* Si(001)-(2×1):H, reaction H* + H* → H2(g) (recombinative desorption; both atoms leave one Si atom) with both atoms from the first of two neighbouring top atoms that aren't dimerised (SiH-H and GeH-H), 2.36 nm² simulation cell: transition-state theory on RPBE//r2SCAN+rVV10 (remark: r2SCAN+rVV10 missed its lab check on barriers) log10 of the rate constant in s⁻¹ at 400 °C 0.0, log10 of the rate constant in s⁻¹ at 600 °C 3.1, log10 of the rate constant in s⁻¹ at 800 °C 5.1, log10 of the rate constant in s⁻¹ at 1000 °C 6.4
* diffusion of Mn along the Σ11 (113)[1-10] symmetric tilt GB in fcc Cu: r2SCAN (remark: this method missed its lab check) substitutional Mn energy relative to the most stable Mn site there 0.00 eV, energy of the Mn–vacancy complex on Cu sites above the most stable Mn configuration there 0.77 eV
* gaseous Si2H5Cl, name: chlorodisilane: binary-encounter-Bethe (BEB) theory on Hartree-Fock orbitals with an ωB97M-V threshold (remark: not checked against measurements) kiz (Maxwellian, Te = 2 eV) 2.2e-16 m³/s, kiz (Maxwellian, Te = 3 eV) 2.1e-15 m³/s, kiz (Maxwellian, Te = 5 eV) 1.5e-14 m³/s, kiz (Maxwellian, Te = 10 eV) 8.2e-14 m³/s
* amorphous Ga2O3, O atom (neighbours Ga at 1.88 Å (which has 4 O), Ga at 1.89 Å (4 O), Ga at 1.95 Å (5 O); 1.97 Å from the defect) at an O vacancy (charge +2; the missing O was bonded to 2 Ga; nearest metals Ga at 2.4 Å, Ga at 2.7 Å, Ga at 3.0 Å, Ga at 3.3 Å and Ga at 3.5 Å), 1 eV broadening, energy scale calibrated to ZnO's measured peak: LAK with a full core hole on r2SCAN geometries (remark: such values missed their lab check; a learned potential made the glass) rising-edge energy at 0.25 Mb in the O K-edge absorption spectrum 532.82 eV, intensity-weighted mean energy of the O K-edge absorption (528–548 eV) 538.99 eV, O K-edge XAS peak position (1st of 3 peaks) 534.0 eV, photon energy of O K-edge absorption peak 2 of 3 539.6 eV, photon energy at the 3rd of 3 O K-edge absorption maxima 543.6 eV
* low-density amorphous InGaZnO4 (5.24 g/cm³), In atom (with a share of the trapped electrons; neighbours O at 2.11, 2.12 and 2.18 Å; nearest metal In at 2.67 Å; 2.66 Å from the defect) at interstitial H (charge -1; as a hydroxyl; nearest metals Ga at 2.6 Å, In at 2.7 Å, In at 2.7 Å, In at 2.9 Å and Zn at 3.0 Å): r2SCAN (remark: a learned potential made the glass; metals trap two of the electrons, and in HSE06 such forms are almost never as stable as charge +1; includes a lasting rearrangement of the glass) change in atomic-sphere s occupancy Δns (same atom, with the defect minus without) 0.16
* silanol-terminated SiO2 (α-cristobalite, (101) face) with 4.9 single ≡Si–OH sites per nm², Nb atom (bonded to 5 F, and to O of the surface) of intact adsorbed NbF5, surface coverage 0.61 nm⁻²: r2SCAN ΔSCF on r2SCAN+rVV10 geometries (remark: not checked against measurements; less sure for a transition metal in a compound) Nb 3d5/2 XPS shift due to initial-state effects, relative to Nb with 5 bonded F neighbors in NbF5 vapor -0.27 eV
* anatase TiO2(001) with a terminal hydroxyl coverage of 4.7 OH/nm², reaction O-H* + (O)2TiCl2* → (O)3TiCl* + HCl (later ligand exchange; following O-H* + TiCl4 → O-TiCl3* + HCl and then O-H* + O-TiCl3* → (O)2TiCl2* + HCl; the grafted Ti is bonded to two O of the surface), 1.28 nm² simulation cell: RPBE//r2SCAN+rVV10 (remark: r2SCAN+rVV10 missed its lab check on barriers; may be largely strain) Ea 1.28 eV, reverse activation energy from an intermediate 0.32 eV
* a single W adatom on bare NiSi(010), in the setting Pnma, whose b is the shortest axis: rev-vdW-DF2 (remark: the same calculation in r2SCAN+rVV10 missed its lab check on metal adatoms; the thin slab distorts; the surface is metastable, as it has a lower form) adatom adsorption energy, E_ads = E(slab+atom) − E(slab) − E(atom) -7.312 eV
* aqueous Si-N acid hydrolysis of Si(OH)3-NH2 (SiN cluster model) with H3O⁺, 2 additional explicit H₂O, etchant at 1 mol L⁻¹, associative reaction path: ωB97M-V/SMD//B3LYP-D4 (remark: this method missed its lab check) electronic energy of the reactant complex relative to the isolated reactants -85.4 kJ mol⁻¹, electronic energy of transition state 1 (silicon–oxygen bond formation) referenced to the infinitely separated reactants -77.5 kJ mol⁻¹, electronic energy of INT (adduct) relative to infinitely separated reactants -94.9 kJ mol⁻¹, Eel(TS2, Si–N breaking and 4 H transfers) − Eel(separated reactants) -50.6 kJ mol⁻¹, Eel(product complex) − Eel(separated reactants) -145.3 kJ mol⁻¹
* bare Cu(111) versus methylated amorphous SiO2 (a model of SiOCH), with 2.8 Si-CH3 and 1.4 OH per nm², initial uptake of bis(ethylcyclopentadienyl)ruthenium after the inhibitor trichloro(propyl)silane (100 Pa; a full layer wherever it stays), precursor at 10 Pa: transition-state theory on r2SCAN+rVV10 (no better than guessing on published processes) (remark: this method missed its lab check on sticking probabilities; first steps on ideal surfaces, not a film's selectivity; one patch of a glass that a learned potential made; the slab may have a lower form; this approach missed its lab check on selectivity; uptake on Cu(111) may be too high; uptake on SiOCH may be too high) log10 of the ratio of the uptake rate on Cu(111) to that on SiOCH at 250 °C 9.1
* wurtzite AlN with O on 6.25% of the anion sites and compensating vacancies on 2.08% of the cation sites, (0001) film at 0% biaxial strain, Al47N45O3 cell: PBEsol (remark: not checked against measurements) longitudinal wave velocity along the c axis at constant electric displacement 10.60 km/s
* In2O3 (amorphous), O atom (neighbours In at 2.05 Å (which has 4 O), In at 2.07 Å (5 O), In at 2.08 Å (5 O)), quenched, defect-free, sample ID 2, 1 eV broadening applied, energy calibrant: measured ZnO peak: r2SCAN with half a core hole (remark: such values missed their lab check; a learned potential made the glass) rising-edge energy at 0.25 Mb in the O K-edge absorption spectrum 531.26 eV, intensity-weighted mean energy of the O K-edge absorption (528–548 eV) 538.44 eV, O K-edge XAS peak position (1st of 2 peaks) 534.1 eV, photon energy of O K-edge absorption peak 2 of 2 539.2 eV
* β-Si3N4 (0001) facet functionalized with NH2 at 6.0/nm² and NH at 6.0/nm², adsorbed product of the step N-H* + MoF6 → N-MoF5* + HF, surface coverage 0.67 nm⁻²: r2SCAN on r2SCAN+rVV10 geometries (remark: the product may have lower forms) vacuum-level shift upon adsorption (vs. the adsorbate-free surface) 2.09 eV
* HfVP (hafnium vanadium phosphide) in Pnma, r2SCAN-optimized geometry with lattice parameters b < a < c: r2SCAN+SOC average carrier speed at the Fermi level 3.33 ×10⁵ m/s
* the aqueous cleavage of the Si-F bond of Si(SiH3)3-F (a cluster model of silicon after a halogen's etch) by acid hydrolysis with H3O⁺, no further explicit waters, etchant at 1 mol/L, direct path with no adduct: PBE0-D3(BJ)/SMD//B3LYP-D4 (remark: this method missed its lab check; the change with temperature is unreliable; with so few waters the separated reactants lie too high, so the etchant seems too reactive) log10 of the Eyring rate constant per bond (s⁻¹) at 80 °C and 1 M etchant -14.8, log10 of the Eyring rate constant per bond (s⁻¹) at 160 °C and 1 M etchant -10.7
* Al(CH3)3F* dissociation to Al(CH3)3* + F* at the (110) surface of tungsten: optB88-vdW//rev-vdW-DF2 (remark: this method puts whole depositions too far uphill; a pose with a barely broken bond is lower) ΔE_rxn (species adsorbed separately) -0.09 eV
* monoclinic ZrO2, F_i center, M_tot = 2 μ_B at q = +1, M_tot = 1 μ_B at q = 0, metastable state at q = 0: HSE06 (remark: the same atoms are lower as another defect) mass-weighted atomic displacement between the relaxed +1 and 0 charge states 3.04 amu^½ Å, largest atomic displacement between the +1 and 0 charge states 0.42 Å
* one Sr atom on free-standing monolayer 1H-MoS2 with two S vacancies, one in each face and as close as they can be: rev-vdW-DF2 on r2SCAN+rVV10 geometries (remark: the same calculation in r2SCAN+rVV10 missed its lab check) Eb at the lowest-energy site, relative to the free atom (positive = bound) 3.50 eV, ΔETS for atom permeation, referenced to the gas-phase atom 3.43 eV, energy at the most stable site relative to an adatom on the pristine sheet -2.32 eV, energy relative to an adatom on the pristine sheet at the transition state for passing through 4.61 eV
* Be-substituted rocksalt MgO (1 Be_Mg per 16-f.u. cell), (001) film clamped to the lattice of TiN, space group Cm, pseudocubic axes a ≤ b: LDA (remark: not checked against measurements) unit-cell dimension a 4.174 Å, b-axis length 4.174 Å, lattice parameter c 4.130 Å, formula-unit volume 17.99 Å^3, maximum angular distortion of the unit cell from 90° 0.2 degrees
* gaseous P(OH)2⁺, singlet, cation of: dihydroxophosphorus: ωB97X-D3(BJ) shortest P–O bond length (central atom to ligand) 1.536 Å, longest P–O distance from the central atom to a ligand 1.554 Å, O–P–O interatomic angle 103 degrees
* gaseous Mn(CO)3, name: tricarbonylmanganese: ωB97M-V without VV10//ωB97X-D3(BJ) dipole moment μ 0.08 D
* free pair of neutral scandium and iron atoms, lowest state found, E(AB) − E(A) − E(B): scalar-relativistic LDA (remark: not checked against measurements) interatomic potential energy U(r) at r = 0.5 Å 1014.8 eV, interatomic potential energy U(r) at r = 0.6 Å 523.2 eV, interatomic potential energy U(r) at r = 0.7 Å 276.0 eV, interatomic potential energy U(r) at r = 0.8 Å 151.5 eV, interatomic potential energy U(r) at r = 0.9 Å 85.41 eV, interatomic potential energy U(r) at r = 1 Å 47.84 eV
* freestanding Hf0.5Zr0.5O2 membrane with (011) faces and 8 cation layers, derived from the centrosymmetric Pbcn polymorph, 4.9 x 5.7 x 5.2 Å reference cell for hkl, interleaved Hf and Zr planes, uncovered surfaces: r2SCAN+rVV10 (remark: not checked against measurements) average bond length of 2-fold coordinated O at the surface with the lower vacuum level 1.98 Å, average net charge from Bader partitioning for oxygen bonded to 2 cations at the surface with the lower vacuum energy level -1.25 e, average bond length of 3-fold coordinated O at the surface with the lower vacuum level 2.07 Å, average net charge from Bader partitioning for oxygen bonded to 3 cations at the surface with the lower vacuum energy level -1.32 e
* hexagonal La2O3, F_i center: HSE06 nearest-neighbour F–O distance, charge state -1 2.57 Å
* a-GaZnO (Ga:Zn = 1:1), O atom (of a hydroxyl; neighbours Ga at 1.90 Å (which has 4 O), Zn at 2.14 Å (4 O), Zn at 2.33 Å (4 O); H at 0.989 Å; 0.99 Å from the defect) at interstitial H (charge +1; as a hydroxyl; nearest metals Ga at 2.4 Å, Ga at 2.6 Å, Zn at 2.6 Å, Zn at 2.6 Å and Zn at 2.6 Å): HSE06 on r2SCAN geometries (remark: such values missed their lab check; a learned potential made the glass; includes a lasting rearrangement of the glass) nuclear quadrupole coupling constant C_Q of ¹⁷O -5.36 MHz, EFG asymmetry parameter η 0.12
* amorphous WO3 with 4.1 OH/nm² (model of the native oxide on W), reaction O-H* + RuCp2 → O-Ru(C5H5)* + CpH (RuCp2 = bis(cyclopentadienyl)ruthenium), 1.46 nm² periodic slab model: optB88-vdW//r2SCAN+rVV10 (remark: r2SCAN+rVV10 missed its lab check on barriers; an approximate top, which may be no true saddle; one patch of a glass that a learned potential made) activation energy from the adsorbed state 1.13 eV, transition-state energy relative to the separated reactants 0.00 eV
* disordered RuO2 layer on Ru(0001), with 3.8 OH per nm² (a model of ruthenium's native oxide), reaction O-H* + Hf(NMe2)4 → O-Hf(NMe2)3* + HNMe2 (Hf(NMe2)4 = tetrakis(dimethylamido)hafnium) at a full inhibitor layer of aniline (bound by aniline + OH* → C6H6N* + H2O; 3.8 per nm²), less one molecule per cell,, 1.57 nm² cell: r2SCAN+rVV10 (remark: not checked against measurements; its electronic state is in doubt; one patch of a glass that a learned potential made; the top may be a constrained point on the way into the layer) transition-state energy relative to the separated reactants -0.34 eV, increase in TS energy caused by the inhibitor, relative to the uninhibited surface, each at its best site 2.99 eV
* am-Al2O3 with a surface OH concentration of 7.2 per nm², C atom (in C8H25MoN4; bonded to 3 H and N; one of 8 alike) of reacted Mo(NMe2)4 (turned into C8H25MoN4 (with H from the slab, on O)), surface coverage 0.90 nm⁻²: r2SCAN on r2SCAN+rVV10 geometries (remark: one small patch, and a learned potential made the glass; the surface is metastable, as it has a lower form; other products may be lower) Q_Bader of C (ground state) 0.39 e, atoms-in-molecules (AIM) charge on C with the core vacancy present and its charge counted -0.80 e, screening electrons gained by the adsorbate with the core hole (Bader count, which overstates charge transfer) 0.11, initial-state C 1s CLS range over like atoms (max − min) 0.69 eV
* hexagonal wurtzite Zn0.67Mg0.33O with 2.08% oxygen deficiency in the form of uncompensated vacancies, no applied stress, one SQS realization with cell contents Zn32Mg16O47, uniformly poled (one domain): PBEsol (remark: the same calculation in r2SCAN+rVV10 missed its lab check) piezoelectric coefficient d33 14.4 pm/V, piezoelectric coefficient d31 -6.7 pm/V, piezoelectric coefficient d15 -10.5 pm/V, effective thin-film piezoelectric constant d33,f, clamped in plane, along c 7.32 pm/V
* Hf2CuGe4 (hafnium copper germanide) in Cmcm, r²SCAN geometry, c < a < b setting: PBEsol average carrier speed at the Fermi level 5.96 ×10⁵ m/s
* gaseous SbH3⁺, doublet, cation of: antimony trihydride: ωB97X-D3(BJ) harmonic vibrational wavenumber (mode 1 of 6, in increasing order) 687 cm⁻¹, harmonic vibrational wavenumber (mode 2 of 6, in increasing order) 777 cm⁻¹, harmonic vibrational wavenumber (mode 3 of 6, in increasing order) 777 cm⁻¹, harmonic vibrational wavenumber (mode 4 of 6, in increasing order) 2103 cm⁻¹, harmonic vibrational wavenumber (mode 5 of 6, in increasing order) 2151 cm⁻¹, harmonic vibrational wavenumber (mode 6 of 6, in increasing order) 2151 cm⁻¹
* gaseous AlH3(C2H4), name: (ethylene)trihydridoaluminium: ωB97M-V//ωB97X-D3(BJ) C 2p component of the MO hosting the attached electron after geometry relaxation of the anion 83 %, H 1s component of the MO hosting the attached electron after geometry relaxation of the anion 7 %, Al 3p component of the MO hosting the attached electron after geometry relaxation of the anion 5 %, r_rms of the extra electron's orbital in the relaxed anion 1.8 Å